We ran r2SCAN-D4/SMD//B3LYP-D4 on the aqueous oxidation of the Ge-Ge bond of GeH2(OH)-GeH3 (a cluster model of germanium) by H2O2 with NH3 (3 further explicit waters, etchant at 1 mol/L, its parts already together, an alternative to the lowest path found, multistep oxidation) (remark: this method missed its lab check; ωB97M-V's barriers for Ge and SiGe are far above those from measured etch rates) and found that its ΔG‡ at 25 °C (maximum rise in G from the reactants or any prior minimum) is 63.2 kJ mol⁻¹.

We ran DFT (r2SCAN) on an O atom (bonded to 3 Ga; 3.15 Å from the defect) at interstitial H (charge -1; as a hydroxyl; nearest metals Ga at 2.4 Å, Zn at 2.5 Å, Ga at 2.8 Å, In at 2.8 Å and Zn at 3.0 Å) in a-InGaZnO (In:Ga:Zn = 1:4:1) (remark: not checked against measurements; a learned potential made the glass; metals trap two of the electrons, and in HSE06 such forms are almost never as stable as charge +1; without the cell's charged background, about 0.2 eV higher per unit of positive charge; with the core hole its sign may differ) and found that its initial-state ΔBE(O 1s) vs. the O mean in the defect-free film is 0.24 eV and its initial-state contribution to the O 1s binding energy shift, referenced to the same atom with no defect present is 0.11 eV.

When a S dopant on an O site in zincite (ZnO) (charge +1, spin 1/2, about C1 symmetry, nucleus: O with 4 Zn at 1.94 to 2.00 Å, 3.27 Å from the atom with the most spin, mean of 2 alike) is calculated with hybrid DFT (HSE06) (remark: this charge is never the stable one; not fully relaxed; probably depends on the cell's size; sensitive to the k-mesh), the Fermi contact hyperfine coupling a_iso of ¹⁷O is -8.42 MHz, the ¹⁷O dipolar hyperfine coupling T (A∥ = a_iso + 2T) is -14.2 MHz, the e²qQ/h for ¹⁷O is -1.13 MHz, the asymmetry parameter η is 0.85, the site spin magnetisation (Voronoi-cell integration) is 0.082 electrons and the s-projected spin magnetization within the atom's PAW sphere is 0.002 electrons.

We ran r2SCAN+rVV10//rev-vdW-DF2 on SiCl2SiCl3 adsorbed on Si-terminated tetragonal WSi2(112) precovered with 4.8 N per nm² (1.24 nm² cell) (remark: the same calculation in rev-vdW-DF2 missed its lab check on clean surfaces; the surface itself rearranges; the layer rearranges into a lower form than its reference) and found that its ΔE_form with HCl, SiH₄ and H₂ gases as the energy reference is -5.35 eV.